First-principles data

Task: estimate the r2SCAN+rVV10 on r2SCAN geometries result for the recoil ejection of SiF3 from the surface of HF-modified H:Si0.5Ge0.5(100)-(2×1) (4.9 added HF/nm², originally one H per dimer atom) (SiF3 launched as a whole along the outward normal, its Si having 1 bond to surface Ge and lying 1.44 Å below the outermost atom, 1.22 nm² surface cell, T = 0 K) (remark: not checked against measurements).
Answer: frozen-atom removal energy (to take neutral SiF3 far away with every atom frozen) 3.39 eV

Q: What does DFT-r2SCAN give for the recoil ejection of HfF from the surface of originally bare monoclinic HfO2(-111) on which O has been replaced by 2 F at 3.1 per nm² (outward-normal kick to the whole HfF group incl. shared ligands, 4 Hf-O, 2 Hf-F and 1 F-Hf bonds to the surface, Hf 1.78 Å below the highest atom, 1.31 nm² cell, 0 K) (remark: not checked against measurements)?
A: The frozen-atom removal energy (to take neutral HfF far away with every atom frozen) is 21.93 eV.

Task: estimate the r2SCAN+rVV10 on r2SCAN geometries result for the recoil ejection of Cu from the surface of pristine Cu(111) after an uptake of 1.5 O atoms nm⁻² (kick along the outward normal to Cu, 9 Cu-Cu and 1 Cu-O bonds to the surface, 1.09 Å below the highest atom, 0.66 nm² cell at 0 K) (remark: the same calculation in r2SCAN missed its lab check on differences between elements' cohesive energies).
Answer: frozen-atom removal energy (to take neutral Cu far away with every atom frozen) 5.47 eV

Task: estimate the DFT-r2SCAN result for the recoil ejection of W from the surface of pristine W(110) after an uptake of 4.7 H atoms nm⁻² (kick along the outward normal to W, 10 W-W and 2 W-H bonds to the surface, 1.11 Å below the highest atom, 0.85 nm² cell at 0 K) (remark: this method missed its lab check on differences between elements' cohesive energies; the free atom's calculated spin isn't the real one's).
Answer: frozen-atom removal energy (to take neutral W far away with every atom frozen) 10.29 eV

Task: estimate the RPBE on r2SCAN geometries result for the recoil ejection of AlCl from the surface of pristine Al(110) after an uptake of 4.4 Cl atoms nm⁻² (kick along the outward normal to the group fragment of 1 Al and 1 Cl as a whole with ligands that it shared with its neighbours, which has 7 Al-Al, 1 Al-Cl and 1 Cl-Al bonds to the surface and whose Al lies 2.12 Å below the highest atom, 0.90 nm² cell at 0 K) (remark: the same calculation in r2SCAN missed its lab check on differences between elements' cohesive energies).
Answer: frozen-atom removal energy (to take neutral fragment of 1 Al and 1 Cl far away with every atom frozen) 1.99 eV

Task: estimate the PBEsol on r2SCAN geometries result for the recoil ejection of Si from the surface of α-cristobalite SiO2(101) surface with 4.9 F atoms per nm² (Si bonded to 4 O atoms of the slab and 2.44 Å lower than the highest atom, initial velocity along the outward normal, 1.63 nm² supercell, T = 0 K) (remark: not checked against measurements).
Answer: frozen-atom removal energy (to take neutral Si far away with every atom frozen) 21.97 eV